r2SCAN+rVV10 gives a C atom (in C3H8N; bonded to 3 H and C) of the adsorbed product of the step Hf(NEtMe)4 → Hf(NEtMe)3* + NEtMe* on pristine TiN(100) (at a coverage of 0.86/nm²) (remark: the product may have lower forms) a minimum bond distance r_min(C–H) of 1.09 Å, a distance from C to its farthest bonded H neighbor of 1.10 Å, a d_C-C of 1.53 Å and a z coordinate relative to the highest non-hydrogen atom of the slab without adsorbate of 3.2 Å.

r2SCAN+rVV10 predicts that a C atom (in C2H5; bonded to 3 H and C) of reacted AlEt3 (split into C4H10Al (on O) and C2H5 (on Si)) on amorphous SiO2 with 4.1 OH per nm² (coverage 0.69 per nm²) (remark: one small patch, and a learned potential made the glass; the surface is metastable, as it has a lower form; other products may be lower) has a minimum bond distance r_min(C–H) of 1.08 Å, a distance from C to its farthest bonded H neighbor of 1.09 Å, a d_C-C of 1.52 Å and a z coordinate relative to the highest non-hydrogen atom of the slab without adsorbate of -1.2 Å.

r2SCAN+rVV10 predicts that a C atom (bonded to 3 H and C; one of 2 alike) of intact adsorbed tricarbonyl(2,3-dimethylbutadiene)ruthenium on pristine Ru(0001) (at a coverage of 0.99/nm²) (remark: at best metastable, as a reacted form is lower) has a minimum bond distance r_min(C–H) of 1.09 Å, a distance from C to its farthest bonded H neighbor of 1.10 Å, a d_C-C of 1.50 Å and a z coordinate relative to the highest non-hydrogen atom of the slab without adsorbate of 4.8 Å.

r2SCAN+rVV10 predicts that a C atom (in C6H18N3Ti; bonded to 3 H and N; one of 6 alike) of the adsorbed product of the step Ti(NMe2)4 → Ti(NMe2)3* + NMe2* on pristine W(110) (at a coverage of 0.88/nm²) (remark: the product may have lower forms) has a minimum bond distance r_min(C–H) of 1.09 Å, a distance from C to its farthest bonded H neighbor of 1.10 Å, a bond length d(C-N) of 1.48 Å and a z coordinate relative to the highest non-hydrogen atom of the slab without adsorbate of 3.1 Å.

r2SCAN+rVV10 predicts that a C atom (bonded to 2 H, C and Ga) of intact adsorbed GaEt3 on bare Mo(110) (coverage 0.89 per nm²) (remark: at best metastable, as a reacted form is lower) has a minimum bond distance r_min(C–H) of 1.09 Å, a distance from C to its farthest bonded H neighbor of 1.13 Å, a d_C-C of 1.53 Å, a bond length d(C-Ga) of 2.01 Å and a z coordinate relative to the highest non-hydrogen atom of the slab without adsorbate of 2.8 Å.

r2SCAN+rVV10 predicts that a C atom (bonded to 3 H and N; one of 2 alike) of intact adsorbed HNMe2 on hydroxylated (1̄11) face of monoclinic-phase HfO₂ bearing 2.3 terminal and 2.3 bridging OH groups per square nanometer (at a coverage of 0.76/nm²) has a minimum bond distance r_min(C–H) of 1.09 Å, a distance from C to its farthest bonded H neighbor of 1.10 Å, a bond length d(C-N) of 1.47 Å and a z coordinate relative to the highest non-hydrogen atom of the slab without adsorbate of 1.3 Å.

r2SCAN+rVV10 gives a C atom (bonded to 3 H and N; one of 10 alike) of intact adsorbed Ta(NMe2)5 on bare Si(100), with buckled dimers (p(2×2)) (coverage 0.85 per nm²) (remark: partly dissociated, with a bond stretched by over 18%; at best metastable, as a reacted form is lower) a minimum bond distance r_min(C–H) of 1.09 Å, a distance from C to its farthest bonded H neighbor of 1.10 Å, a bond length d(C-N) of 1.46 Å and a z coordinate relative to the highest non-hydrogen atom of the slab without adsorbate of 2.6 Å.

r2SCAN+rVV10 gives a C atom (bonded to 2 H, C and Zn, and to Al of the surface; C-C 1.54 Å, C-Zn 2.18 Å, C-surface Al 2.13 Å) of intact adsorbed ZnEt2 on clean α-Al₂O₃(0001) (at a coverage of 0.73/nm²) (remark: at best metastable, as a reacted form is lower) a minimum bond distance r_min(C–H) of 1.10 Å, a distance from C to its farthest bonded H neighbor of 1.11 Å and a z coordinate relative to the highest non-hydrogen atom of the slab without adsorbate of 2.5 Å.

r2SCAN+rVV10 gives a C atom (bonded to 2 H, C and Zn, and to Ru of the surface; one of 2 alike) of intact adsorbed ZnEt2 on pristine RuAl(110) (at a coverage of 1.00/nm²) (remark: at best metastable, as a reacted form is lower) a minimum bond distance r_min(C–H) of 1.10 Å, a distance from C to its farthest bonded H neighbor of 1.13 Å, a d_C-C of 1.53 Å, a bond length d(C-Zn) of 2.01 Å, a C–Ru bond length to the surface of 2.46 Å and a z coordinate relative to the highest non-hydrogen atom of the slab without adsorbate of 2.6 Å.

r2SCAN+rVV10 gives a C atom (in C6H18N3Sn; bonded to 3 H and N; one of 6 alike) of the adsorbed product of the step N-H* + Sn(NMe2)4 → N-Sn(NMe2)3* + HNMe2 on β-Si3N4(0001) with 6.0 NH2 and 6.0 NH per nm² (coverage 0.67 per nm²) (remark: the product may have lower forms) a minimum bond distance r_min(C–H) of 1.09 Å, a distance from C to its farthest bonded H neighbor of 1.10 Å, a bond length d(C-N) of 1.45 Å and a z coordinate relative to the highest non-hydrogen atom of the slab without adsorbate of 3.2 Å.

r2SCAN+rVV10 predicts that a C atom (in C4H10Al; bonded to 3 H and C; C-C 1.53 Å) of reacted AlEt3 (split into C4H10Al (on O) and C2H5 (on Ga)) on bare amorphous InGaZnO4 (coverage 0.86 per nm²) (remark: one small patch, and a learned potential made the glass; other products may be lower) has a minimum bond distance r_min(C–H) of 1.09 Å, a distance from C to its farthest bonded H neighbor of 1.10 Å and a z coordinate relative to the highest non-hydrogen atom of the slab without adsorbate of 0.3 Å.